crystal, functional, remark, result
amorphous Si₀.₃₉Zr₀.₃₁Ta₀.₃O₂.₁₅, r²SCAN+rVV10, a learned potential made the glass, harmonic heat capacity (500 K) 0.517 J/(g K); harmonic heat capacity (600 K) 0.541 J/(g K)
amorphous Si₀.₆₁B₀.₃₉O₁.₈, r²SCAN+rVV10, a learned potential made the glass, electronic dielectric constant 2.15; static dielectric constant 3.71
amorphous Al₀.₃₉Hf₀.₃₇Mg₀.₂₄O₁.₅₇, r²SCAN+rVV10, a learned potential made the glass; this method failed its lab check; its conductivities tend to be low, Allen-Feldman thermal conductivity (100 K) 0.396 W/(m K); Allen-Feldman thermal conductivity (150 K) 0.602 W/(m K); Allen-Feldman thermal conductivity (200 K) 0.763 W/(m K); Allen-Feldman thermal conductivity (250 K) 0.882 W/(m K); Allen-Feldman thermal conductivity (400 K) 1.08 W/(m K); Allen-Feldman thermal conductivity (500 K) 1.14 W/(m K)
amorphous Ge18Si13Ga9Se60, hybrid DFT (HSE06), a learned potential made the glass, calculated gap without tail states 2.470 eV
amorphous Hf₀.₇₁Al₀.₂₉O₁.₈₆, r²SCAN+rVV10, a learned potential made the glass; this method failed its lab check; its conductivities tend to be low, Allen-Feldman thermal conductivity at 300 K 0.856 W/(m K); thermal diffusivity at 300 K 0.336 mm²/s
amorphous Al₀.₉₁Si₀.₀₉Ox, r²SCAN+rVV10, a learned potential made the glass, mean Born charge (Al) 2.79 e; mean Born charge (O) -1.83 e; mean Born charge (Si) 3.18 e
amorphous silicon zirconium oxynitride (Si₀.₈₈Zr₀.₁₂O₀.₃₁₇N₁.₁₂₂), r²SCAN+rVV10, a learned potential made the glass; this method failed its lab check; its conductivities tend to be low, Allen-Feldman thermal conductivity at 300 K 1.16 W/(m K); thermal diffusivity at 300 K 0.554 mm²/s
amorphous Te₀.₄Se₀.₃₆Ge₀.₂₄, r²SCAN+rVV10, a learned potential made the glass, harmonic heat capacity (100 K) 0.190 J/(g K); harmonic heat capacity (150 K) 0.220 J/(g K); harmonic heat capacity (200 K) 0.234 J/(g K); harmonic heat capacity (250 K) 0.242 J/(g K); harmonic heat capacity (300 K) 0.246 J/(g K); harmonic heat capacity (400 K) 0.251 J/(g K)